DFT-r2SCAN run on single N atom inserted into amorphous Ru37Ta37N26, in one cell, at the highest saddle of the easiest endless path, with nearby atoms Ru 1.90, Ru 1.90, Ru 2.13, Ta 2.15, Ta 2.46 Å away, without zero-point energy (remark: not checked against measurements; exchange with the host's own atoms wasn't searched, and may be easier; for H in metallic glasses such barriers are mostly above the measured ones; a learned potential made the glass) finished: E_a for permeation from N2(g) per atom = 0.85 eV, E_a for diffusion = 1.91 eV
DFT-HSE06 run on wurtzite gallium nitride (space group P63mc), rhodium-on-gallium substitution, charge +1, spin 1/2, about C1 symmetry, nucleus: Rh with 4 N at 1.95 to 2.00 Å, part of the defect and with the most spin finished: Voronoi spin population of the atom = 0.573 electrons, p-orbital spin population in the atom's PAW sphere = 0.032 electrons, integrated d spin density inside the atomic PAW sphere = 0.499 electrons, f component of the site's PAW-sphere spin magnetisation = 0.001 electrons
r2SCAN+rVV10 run on initially bare Si(100), with buckled dimers (p(2×2)), after adsorbing 13.5 F per nm², removal of one surface atom as SiF4(g), 1.18 nm² cell (remark: not checked against measurements; a rebuilt layer, which a real surface needn't reach; an upper bound) finished: energy required for removal at the least strongly held site found, any ligands being taken from the surface = 1.51 eV
r2SCAN ΔSCF run on amorphous phase of In-Ga-Zn-O with 1:1:2 cation stoichiometry, Zn atom (with a share of the trapped electrons; neighbours O at 1.91, 1.95 and 2.02 Å; nearest metal In at 2.60 Å; 2.06 Å from the defect) at an O vacancy with one H 3.1 Å away (charge -1; as H on metal; the missing O was bonded to 2 Ga and 1 Zn; the metals nearest to the vacant site are In at 1.8 Å, Zn at 2.1 Å, Ga at 2.7 Å, In at 3.0 Å and Ga at 3.1 Å) (remark: not checked against measurements; a learned potential made the glass; it may ionize in a larger cell; metals trap two of the electrons, and in HSE06 such forms are almost never as stable as charge +1; without the cell's charged background, about 0.2 eV higher per unit of positive charge) finished: E_B(Zn 2p) − ⟨E_B(Zn 2p, defect-free film)⟩ = -0.37 eV
r2SCAN+rVV10 run on Ru(0001) with 0.25 ML of O in hcp hollows, (2×2), band of the bend of CH bonded to two C and Ru (mixed with the C-C stretch of CH bonded to two C and Ru; the highest in wavenumber of 7 such; 2 modes per cell) at the reacting site after the step RuCp2 → Ru(C5H5)* + C5H5*, A_cell = 1.0 nm² (remark: such values missed their lab check in r2SCAN+rVV10; the product may have lower forms) finished: mean harmonic wavenumber weighted by IR intensity = 1435 cm⁻¹, harmonic wavenumber after deuteration (H → D) = 1311 cm⁻¹
DFT-HSE06 run on alpha-aluminum oxide (space group R-3c), niobium-on-aluminum substitution, charge 0, spin 1, about C3 symmetry, nucleus: O with 3 Al at 1.82 to 1.97 Å and 1 Nb at 2.04 Å, 2.04 Å from the atom with the most spin, mean of 3 alike finished: isotropic hyperfine parameter a for ¹⁷O = 1.49 MHz, A_dip(¹⁷O) (A∥ = A_iso + 2A_dip) = 2.10 MHz, C_Q(¹⁷O) = 1.98 MHz, asymmetry parameter η = 0.80, Voronoi spin population of the atom = 0.086 electrons, p-orbital spin population in the atom's PAW sphere = 0.020 electrons
DFT-r2SCAN run on indium gallium oxide (amorphous, 1 In per 5 Ga), In atom (neighbours O at 2.14, 2.17, 2.24, 2.25 and 2.40 Å; H at 1.72 Å; nearest metal Ga at 3.11 Å; 1.72 Å from the defect) at interstitial H (charge -1; as H on metal; nearest metals In at 1.7 Å, Ga at 2.3 Å, Ga at 2.7 Å, Ga at 2.9 Å and Ga at 3.0 Å) (remark: such values missed their lab check, which had only other elements; a learned potential made the glass; usually not the lowest form at this charge; includes a lasting rearrangement of the glass) finished: ¹¹⁵In NMR quadrupolar coupling parameter C_Q = -409 MHz, electric field gradient asymmetry parameter = 0.68
BEEF-vdW on rescaled rev-vdW-DF2 geometries run on H diffusion into the Co/Si-terminated CoSi2(110) surface, 9.9 H/nm² adlayer (8/cell), weakest-bound atom, subsurface ≤ 2.15 Å deep → 2.15–4.3 Å deep, most stable site of each range, rest on the surface (remark: not checked against measurements) finished: E_a (overall, without ZPE) = 0.26 eV